First-principles data

With r2SCAN, we obtain for Y4Ir3Ga16 [P4/mmm] a nearest-neighbour bond length d(Ir–Ga) of 2.50 Å, a distance between nearest gallium atoms of 2.58 Å and a nearest-neighbour bond length d(Y–Ga) of 2.99 Å.
Calculations on LiLa2Rh4As3 [P-4m2] with r2SCAN yield a nearest-neighbour bond length d(Rh–As) of 2.42 Å, a nearest-neighbour bond length d(Li–Rh) of 2.51 Å and a nearest-neighbour bond length d(La–Rh) of 3.15 Å.
With r2SCAN, we obtain for ordered Hf0.75Zr0.25As [P3m1] a nearest-neighbour bond length d(Hf–As) of 2.64 Å and a nearest-neighbour bond length d(Zr–As) of 2.67 Å.
With r2SCAN, we obtain for Sr3Lu2O5Br2 [I4/mmm] a nearest-neighbour bond length d(Lu–O) of 2.07 Å, a nearest-neighbour bond length d(Sr–O) of 2.60 Å and a nearest-neighbour bond length d(Lu–Br) of 3.05 Å.
Calculations on Li8PuS6 [R-3] with r2SCAN yield a nearest-neighbour bond length d(Li–S) of 2.39 Å and a nearest-neighbour bond length d(Pu–S) of 2.70 Å.
Calculations on Na3B3O4(OH)4 [Cc] with r2SCAN yield a nearest-neighbour bond length d(H–O) of 0.98 Å, a nearest-neighbour bond length d(B–O) of 1.34 Å and a nearest-neighbour bond length d(Na–O) of 2.28 Å.
Calculations on CaYb(CN2)I2 [Cm] with r²SCAN+rVV10 yield a nearest-neighbour bond length d(C–N) of 1.23 Å, a nearest-neighbour bond length d(Yb–N) of 2.41 Å, a nearest-neighbour bond length d(Ca–N) of 2.44 Å, a nearest-neighbour bond length d(Yb–I) of 3.14 Å and a nearest-neighbour bond length d(Ca–I) of 3.15 Å.
With r2SCAN, we obtain for Hf2C [R-3m] a nearest-neighbour bond length d(Hf–C) of 2.27 Å.
Calculations on ordered TmSI0.5Cl0.5 [Pmm2] with r²SCAN+rVV10 yield a nearest-neighbour bond length d(Tm–Cl) of 2.62 Å, a nearest-neighbour bond length d(Tm–S) of 2.66 Å and a nearest-neighbour bond length d(Tm–I) of 2.97 Å.
With r2SCAN, we obtain for BaAg2In3 [C2/m] a nearest-neighbour bond length d(Ag–In) of 2.78 Å and a nearest-neighbour bond length d(Ba–Ag) of 3.56 Å.
With r²SCAN+U, we obtain for BaGa2UI8 [P2/m] a nearest-neighbour bond length d(U–I) of 2.97 Å, a nearest-neighbour bond length d(Ga–I) of 3.06 Å and a nearest-neighbour bond length d(Ba–I) of 3.42 Å.
With r2SCAN, we obtain for LiYbSe2 [P63/mmc] a nearest-neighbour bond length d(Yb–Se) of 2.82 Å and a nearest-neighbour bond length d(Li–Se) of 2.90 Å.
With r2SCAN, we obtain for Hf6RhBi2 [P-62m] a nearest-neighbour bond length d(Hf–Rh) of 2.65 Å and a nearest-neighbour bond length d(Hf–Bi) of 3.03 Å.
With r²SCAN+U, we obtain for W2(PO4)3 [R-3] a nearest-neighbour bond length d(P–O) of 1.52 Å and a nearest-neighbour bond length d(W–O) of 1.94 Å.
Calculations on CrNiRuGa [F-43m] with r2SCAN yield a nearest-neighbour bond length d(Cr–Ni) of 2.54 Å, a nearest-neighbour bond length d(Cr–Ru) of 2.54 Å and a nearest-neighbour bond length d(Ni–Ga) of 2.54 Å.
With r2SCAN, we obtain for BiZnInF6 [P312] a nearest-neighbour bond length d(Zn–F) of 2.04 Å, a nearest-neighbour bond length d(Bi–F) of 2.27 Å and a nearest-neighbour bond length d(In–F) of 2.77 Å.
With r2SCAN, we obtain for full-Heusler TiMnRh2 a nearest-neighbour bond length d(Mn–Rh) of 2.65 Å and a nearest-neighbour bond length d(Ti–Rh) of 2.65 Å.
Calculations on Sr2CaRuO6 [I4/m] with r2SCAN yield a nearest-neighbour bond length d(Ru–O) of 1.89 Å, a nearest-neighbour bond length d(Ca–O) of 2.25 Å and a nearest-neighbour bond length d(Sr–O) of 2.58 Å.
With r2SCAN, we obtain for Cs4RbNp3O12 [Immm] a nearest-neighbour bond length d(Np–O) of 1.84 Å, a nearest-neighbour bond length d(Rb–O) of 2.65 Å and a nearest-neighbour bond length d(Cs–O) of 3.20 Å.
Calculations on CrAu14Al [Amm2] with r2SCAN yield a nearest-neighbour bond length d(Au–Al) of 2.61 Å, a nearest-neighbour bond length d(Cr–Au) of 2.82 Å and a distance between nearest gold atoms of 2.83 Å.
Calculations on K(NH3)2Cl [C2/c] with r²SCAN+rVV10 yield a nearest-neighbour bond length d(N–H) of 1.02 Å, a nearest-neighbour bond length d(H–Cl) of 2.43 Å and a nearest-neighbour bond length d(K–N) of 2.91 Å.
With r2SCAN, we obtain for Ni5Si3 [P6_3/mcm] a nearest-neighbour bond length d(Ni–Si) of 2.27 Å and a distance between nearest nickel atoms of 2.33 Å.
Calculations on Sc2ZrPdCu2Al3 [Amm2] with r2SCAN yield a nearest-neighbour bond length d(Cu–Al) of 2.50 Å, a nearest-neighbour bond length d(Pd–Al) of 2.59 Å, a nearest-neighbour bond length d(Sc–Pd) of 2.75 Å and a nearest-neighbour bond length d(Zr–Pd) of 2.81 Å.
With r²SCAN+U, we obtain for Pu(SO4)2 [R3] a nearest-neighbour bond length d(S–O) of 1.42 Å and a nearest-neighbour bond length d(Pu–O) of 2.22 Å.
Calculations on ScAuGa5 [P4/mmm] with r2SCAN yield a nearest-neighbour bond length d(Au–Ga) of 2.63 Å, a distance between nearest gallium atoms of 2.86 Å and a nearest-neighbour bond length d(Sc–Ga) of 2.86 Å.
With r2SCAN, we obtain for LaNiRhSbP [P4/nmm] a nearest-neighbour bond length d(Ni–P) of 2.33 Å, a nearest-neighbour bond length d(Ni–Sb) of 2.61 Å, a nearest-neighbour bond length d(Rh–Sb) of 2.62 Å and a nearest-neighbour bond length d(La–Ni) of 3.08 Å.
With r2SCAN, we obtain for CaMoON2 [P1] a nearest-neighbour bond length d(Mo–N) of 1.74 Å, a nearest-neighbour bond length d(Mo–O) of 1.91 Å and a nearest-neighbour bond length d(Ca–O) of 2.30 Å.
Calculations on Ba4Ni3C5 [C2/m] with r2SCAN yield a distance between nearest carbon atoms of 1.29 Å, a nearest-neighbour bond length d(Ni–C) of 1.81 Å and a nearest-neighbour bond length d(Ba–C) of 2.85 Å.
Calculations on MgZn6Ga2 [Immm] with r2SCAN yield a distance between nearest zinc atoms of 2.51 Å, a nearest-neighbour bond length d(Zn–Ga) of 2.61 Å and a nearest-neighbour bond length d(Mg–Zn) of 2.88 Å.
With r2SCAN, we obtain for ScHfPt4Ga2 [P-6m2] a nearest-neighbour bond length d(Pt–Ga) of 2.55 Å, a nearest-neighbour bond length d(Hf–Pt) of 2.82 Å and a nearest-neighbour bond length d(Sc–Pt) of 2.84 Å.
With r2SCAN, we obtain for V2NiRh [P4/mmm] a nearest-neighbour bond length d(Ni–Rh) of 2.60 Å and a distance between nearest vanadium atoms of 2.60 Å.
Calculations on CaCu2F11 [I4/mcm] with r2SCAN yield a nearest-neighbour bond length d(Cu–F) of 1.75 Å, a distance between nearest fluorine atoms of 1.80 Å and a nearest-neighbour bond length d(Ca–F) of 2.34 Å.